formula	space group	system	theory	result
reactant complex of the gas-phase ligand exchange Cu(iPr-amd) + Al(CH3)2Cl → CuCl + Al(iPr-amd)(CH3)2	-	singlet; iPr-amd: N,N'-diisopropylacetamidinate	ωB97X-D3(BJ)	r_Al–N (bond formed during the reaction) 1.94 Å; Mayer bond order (MBO) of the Al–N bond created during the reaction 0.71
the product complex of the gas-phase ligand exchange Ti(N(CH3)2)4 + AlH(CH3)2 → TiH(N(CH3)2)3 + Al(N(CH3)2)(CH3)2	-	singlet	ωB97X-D3(BJ)	r_Al–N (bond formed during the reaction) 1.92 Å; Mayer bond order (MBO) of the Al–N bond created during the reaction 0.63
gaseous Al(N(CH3)2)Cl2	-	-	PBE0-D3(BJ)	Al-N bond length (central atom to ligand) 1.751 Å; Al-Cl bond length (central atom to ligand) 2.084 Å; net atomic charge of the central Al (IAO analysis) 1.08 e; atoms-in-molecules (AIM) charge of the central Al 2.40 e
gaseous AlH2(dmap)	-	dmap: 1-dimethylamino-2-propoxide	PBE0-D3(BJ)	Al-N bond length (central atom to ligand) 2.053 Å; Al-O bond length (central atom to ligand) 1.752 Å; Al-H bond length (central atom to ligand) 1.595 Å; net atomic charge of the central Al (IAO analysis) 0.86 e; atoms-in-molecules (AIM) charge of the central Al 2.36 e
first transition state for Al-N bond cleavage by F⁻ in the AlN cluster model Al(OH)2(H2O)-NHAl(OH)2(H2O) in water	-	3 further explicit waters, etchant at 1 mol/L, a path on which the metal first binds the new group; at this point: Al-F forms and 2 H transfers	B3LYP-D4/C-PCM	length of the Al–N bond to the leaving group 1.938 Å; magnitude of the imaginary vibrational frequency 202 1/cm; d(Al–F) of the forming bond 2.315 Å; angle between the forming bond and the leaving-group bond 80 deg
gas-phase protolysis Al(N(CH3)2)3 + HCl → Al(N(CH3)2)2Cl + HN(CH3)2	-	-	ωB97X-D3(BJ)	length of the reacting Al–N bond in the first reactant 1.78 Å; BO_Mayer(Al–N) of the reacting bond in reactant 1 1.11; Hirshfeld charge q_Al in reactant 1 0.58 e; d(H–Cl) of the reacting bond in the second reactant 1.28 Å; H–Cl Mayer bond order in the second reactant (reacting bond) 0.99
Mo	Im-3m, No. 229	Al_Mo + N_i defect complex, 108 atoms in the defect-free supercell	r2SCAN	Al–N separation in the most stable configuration found 1.83 Å
gas-phase ligand exchange Al(CH3CH(CH3)O)(CH3)2 + SiH3N(CH3)2 → Al(N(CH3)2)(CH3)2 + SiH3OCH(CH3)2	-	-	ωB97X-D3(BJ)	newly formed Al–N bond distance in product 1 1.78 Å; Mayer bond order of the new Al-N bond in the first product 1.14; charge on Al in the first product from Hirshfeld population analysis 0.57 e; Si-O bond length in the second product (bond formed by the reaction) 1.64 Å; Mayer bond order between the newly bonded Si and O atoms in the second product 1.13; Hirshfeld charge on Si in the second product 0.37 e
reactant complex of the gas-phase protolysis Al(N(CH3)2)3 + HCOOH → Al(N(CH3)2)2(HCOO) + HN(CH3)2	-	singlet state	ωB97X-D3(BJ)	aluminum–nitrogen distance for the bond that the reaction cleaves 1.80 Å; Al–N Mayer BO (bond cleaved in the reaction) 1.07; hydrogen–oxygen distance for the bond that the reaction cleaves 0.97 Å; H–O Mayer BO (bond cleaved in the reaction) 0.90; r_Al–O (bond formed during the reaction) 2.15 Å; Mayer bond order (MBO) of the Al–O bond created during the reaction 0.34
product complex of the gas-phase ligand exchange Ti(N(CH3)2)4 + AlH3 → TiH(N(CH3)2)3 + AlH2(N(CH3)2)	-	singlet state	ωB97X-D3(BJ)	r_Al–N (bond formed during the reaction) 1.91 Å; Mayer bond order (MBO) of the Al–N bond created during the reaction 0.69
gas-phase reaction Al(CH3CH(CH3)O)(CH3)2 + SiH3NHSiH3 → Al(CH3CH(CH3)O)(N(SiH3)2)(CH3) + CH4	-	second reactant: a molecular model of an imide bridge; surface modeled: silicon nitride	ωB97X-D3(BJ)	newly formed Al–N bond distance in product 1 1.79 Å; Mayer bond order of the new Al-N bond in the first product 1.07; charge on Al in the first product from Hirshfeld population analysis 0.64 e; H-C bond length in the second product (bond formed by the reaction) 1.10 Å; Mayer bond order between the newly bonded H and C atoms in the second product 1.00
gaseous Al(NMe2)2	-	-	PBE0-D3(BJ)	Al-N bond length (central atom to ligand) 1.789 Å; central Al atomic charge from intrinsic atomic orbitals 0.76 e; Q_Bader of the central Al 1.62 e